Computed values

Calculations on the initial uptake of tetrakis(dimethylamido)hafnium after the inhibitor chlorotrimethylsilane (100 Pa; a layer with a one-molecule gap in each cell wherever it stays) on bare Ru(0001) surface relative to amorphous HfO2 with 6.7 OH nm⁻² (P_prec = 10 Pa) with transition-state theory on rev-vdW-DF2//r2SCAN+rVV10 (no better than guessing on published processes) (remark: this method missed its lab check on sticking probabilities; first steps on ideal surfaces, not a film's selectivity; one patch of a glass that a learned potential made; this approach missed its lab check on selectivity; uptake on HfO2 is rough; uptake on Ru(0001) may be too high) yield a log10 of the uptake rate on Ru(0001) over that on HfO2 (150 °C) of 0.0 and a log10 of the uptake rate on Ru(0001) over that on HfO2 (250 °C) of 0.0.